Lu1 Mn4 Si2 (space group P4<sub>2</sub>/mnm, #136), (210)-oriented surface by r2SCAN meta-GGA → surface energy per unit area 1.79 J/m2
Co1 Cr1 Er1 Si2 (space group P4/mmm, #123), (106)-oriented surface by r2SCAN meta-GGA → surface energy per unit area 1.72 J/m2
BaCeO3 (space group Pnma), (010) surface by r2SCAN meta-GGA → surface energy per unit area 0.83 J/m2
As2 Fe4 Lu1 (space group P4<sub>2</sub>/mnm, #136), (100)-oriented surface by r2SCAN meta-GGA → surface energy per unit area 1.54 J/m2
Ba2MgIrO6 (space group R-3m), (02-21) surface by r2SCAN meta-GGA (remark: may be polar) → surface energy per unit area 1.10 J/m2
full-Heusler Fe<sub>2</sub>TaAl (space group Fm-3m, #225), (331)-oriented surface, spin polarisation off by r2SCAN meta-GGA → surface energy per unit area 3.59 J/m2
HgAs2O6 (space group P-31m), (11-20) surface by r2SCAN+rVV10 → surface energy per unit area 0.93 J/m2
MgScZrN3 (space group C2/m), (10-1) surface by r2SCAN meta-GGA → surface energy per unit area 1.30 J/m2
C3 Co1 La3 (space group P4/mmm, #123), (103)-oriented surface, spin polarisation off by DFT (PBEsol) → surface energy per unit area 0.45 J/m2
Mn2 Nb5 O4 (space group I4/mmm, #139), (001)-oriented surface, spin polarisation off by r2SCAN meta-GGA → surface energy per unit area 1.54 J/m2
Rb3Li(BF4)4 (space group Pm), (001) surface by r2SCAN meta-GGA → surface energy per unit area 0.13 J/m2
Ni1 Pd6 Sb1 (space group Fm-3m, #225), (311)-oriented surface by r2SCAN meta-GGA → surface energy per unit area 1.48 J/m2
Zn2SnTe4 (space group Pmn21), (101) surface by r2SCAN+rVV10 → surface energy per unit area 0.39 J/m2
Fe1 Pd6 Tm1 (space group P4/mmm, #123), (100)-oriented surface by r2SCAN meta-GGA → surface energy per unit area 1.75 J/m2
CdTe (space group Pnma), (021) surface by r2SCAN+rVV10 → surface energy per unit area 0.32 J/m2
Cl6 Cs4 Mn1 (space group P4/mnc, #128), (100)-oriented surface by r2SCAN+U+rVV10 → surface energy per unit area 0.19 J/m2
Ca2Si (space group P-62m), (11-20) surface by r2SCAN meta-GGA (remark: may be polar) → surface energy per unit area 0.77 J/m2
Cd4 Na3 S8 V1 (space group P-4, #81), (001)-oriented surface by r2SCAN+rVV10 → surface energy per unit area 0.43 J/m2
KCu2F6 (space group Ima2), (031) surface by r2SCAN+rVV10 (remark: perhaps lowered by a distortion) → surface energy per unit area 0.60 J/m2
PbSnTe2 (space group R-3m), (01-18) surface by r2SCAN+rVV10 → surface energy per unit area 0.42 J/m2
Se4 Sn3 Sr1 (space group Pm-3m, #221), (210)-oriented surface by r2SCAN+rVV10 → surface energy per unit area 0.45 J/m2
full-Heusler Fe<sub>2</sub>CrGa, (331)-oriented surface by DFT (PBEsol) → surface energy per unit area 2.58 J/m2
As1 Na1 O5 Tc1 (space group C2/c, #15), (11-1)-oriented surface by r2SCAN meta-GGA → surface energy per unit area 0.60 J/m2
F2 K2 Mg1 Mn2 P2 (space group I4/mmm, #139), (103)-oriented surface by r2SCAN meta-GGA → surface energy per unit area 0.66 J/m2
In1 Ti1 (space group P4/mmm, #123), (101)-oriented surface by DFT (PBEsol) → surface energy per unit area 1.38 J/m2
As6 Ge4 Sn1 Te1 Zn4 (space group F-43m, #216), (110)-oriented surface by r2SCAN meta-GGA → surface energy per unit area 0.61 J/m2
chalcopyrite MgSnSb<sub>2</sub>, (213)-oriented surface by r2SCAN+rVV10 (remark: may be polar) → surface energy per unit area 0.66 J/m2
Al1 C3 N1 Si3 (space group R3m, #160), (0001)-oriented surface by r2SCAN meta-GGA (remark: may be polar) → surface energy per unit area 3.82 J/m2
Hf1 O6 Th2 (space group P-3m1, #164), (01-11)-oriented surface by r2SCAN meta-GGA → surface energy per unit area 0.84 J/m2
Co3 Ge1 Pd3 Si2 (space group P-62m, #189), (20-21)-oriented surface by r2SCAN meta-GGA → surface energy per unit area 1.52 J/m2
Al1 Mo3 N6 Ti1 (space group P6<sub>3</sub>22, #182), (10-12)-oriented surface by DFT (PBEsol) → surface energy per unit area 2.04 J/m2
Ag3 F8 (space group P2<sub>1</sub>/c, #14), (110)-oriented surface by r2SCAN meta-GGA (remark: perhaps lowered by a distortion) → surface energy per unit area 0.33 J/m2